First-principles data

SCAN run on In₃Pd₂ (P-3m1), (0001) biaxial strain, ε = -1.6% finished: density of states within about 0.2 eV of the Fermi level = 0.253 states/eV per atom
PBEsol+DMFT run on CVMo (P2/m) finished: largest lasting moment of a d shell in the paramagnet = 0.108 μB, largest instantaneous moment of a d shell = 1.780 μB, mass enhancement of the quasiparticles = 1.164
GFN1-xTB (tight binding) run on Al6PAs4Sb (P3m1) (remark: without LO-TO splitting) finished: highest zone-center phonon = 411 cm⁻¹
HSE06 run on ordered Ga₀.₇₅Al₀.₂₅P₀.₇₅Sb₀.₂₅ (Amm2) finished: bulk modulus = 77 GPa